Within HSE06, Zn$_3$Be$_2$Se$_5$ [C2, no. 5] is found to have a net magnetic moment of 0.00 μB per atom.
GeF2ClBr was studied in VASP (PBE-TS), where its lattice energy equals 44.9 kJ/mol, its molar volume equals 78.3 cm³/mol and its density equals 2.88 g/cm³.
Within r2SCAN, Ba$_2$PtAg [P2$_1$/m, no. 11] is found to have a density of 7.28 g/cm³, an energy above competing phases of 19 meV/atom, a cohesive energy of 3.74 eV/atom and a states at Fermi level of 0.61 per eV per atom.
Within r2SCAN, CsCaHfF$_7$ [Imma, no. 74] is found to have a net magnetic moment of 0.00 μB per atom.